calcium silver gallium germanide (CaAgGa₂Ge) (I4mm, no. 107) by MACE-MPA-0 (machine-learned potential) => frequency of the lowest Γ-point optical mode (negative values denote imaginary frequencies) 56.82 cm^-1
ordered Zr₀.₇₅Ti₀.₂₅Si (Pm, no. 6) by PBEsol => frequency of the lowest Γ-point optical mode (negative values denote imaginary frequencies) 148.3 cm^-1, dimensionless electron–phonon coupling λel-ph 0.142, electronic mean free path ℓ at room temperature 15.24 nm